Computed values

r2SCAN meta-GGA gives a (001) slab of francium molybdenum oxide Fr2Mo2O7 (P-1, #2) a surface energy of 0.13 J m-2.
r²SCAN+rVV10 gives a Na2Se5Si2(100) slab (Cmcm, #63) a surface energy of 0.28 J m-2.
r²SCAN+D4 predicts that a LiC32O4N2H33(110) slab (P1, #1) has a surface energy of 0.10 J m-2.
r²SCAN+rVV10 gives the (01-13) surface of MgCoSc2SbI4 (P3m1) (no spin) (remark: may be polar) a surface energy of 0.60 J m-2.